Calculated properties

Zr2AgIn in Pmm2 by r2SCAN → formation enthalpy -0.2 eV atom⁻¹